First-principles data

aqueous species Al(C$_6$H$_4$NO$_2$)(H$_2$O)$_4$²⁺, octahedral, singlet, ligand bound by 1 carboxyl O and 1 ring N; ligand, in any protonation state: picolinate
functional: ωB97M-V/SMD//B3LYP-D4 with no outer waters
E$_{HOMO}$: -10.334 eV
LUMO energy (may be a diffuse state): -0.185 eV
continuum solvation free energy ΔG$_{solv}$: -987.5 kJ/mol
dipole moment μ about the centre of mass: 24.51 D